First-principles data

C2GaInTa4 [P-6m2], on the lattice of Ta4GaAlC2; HSE06; calculated VBM–CBM gap: 0.00 eV
K4Pt2Se3S [C2]; HISS; calculated VBM–CBM gap: 2.58 eV